First-principles data

We ran r2SCAN on orthorhombic dicalcium silicide and found that its lattice thermal conductivity κa at room temperature from r2SCAN BTE calculations is 2.22 W/m-K, its κL along b at room temperature (r2SCAN, phonon BTE) is 2.54 W/m-K, its c-axis phonon thermal conductivity κph at room temperature (Boltzmann transport equation, r²SCAN meta-GGA) is 2.50 W/m-K, its phonon MFP at 50% of cumulative κL at room temperature from the Boltzmann transport equation with r2SCAN is 12.4 nm, its isotropic average of the lattice thermal conductivity tensor at room temperature without isotopic disorder (phonon Boltzmann equation, r2SCAN meta-GGA) is 2.44 W/m-K and its relative weight of four-phonon processes in the scattering of heat-conducting phonons at room temperature (r2SCAN Boltzmann transport) is 7.3 %.